Formula; Space group; System; Method; N↑ − N↓ summed over all F atoms [electrons]; N↑ − N↓ summed over all Hf atoms [electrons]; N↑ − N↓ summed over all O atoms [electrons]; N↑ − N↓ summed over all Ti atoms [electrons]
monoclinic HfO2; P21/c; F on O's site next to Ti on Hf's site, charge -1, spin 1, on the O site with 3 Hf at a mean 2.08 Å, about C1 symmetry; PBEsol on HSE06 geometries; 0.04; 0.22; 0.30; 1.44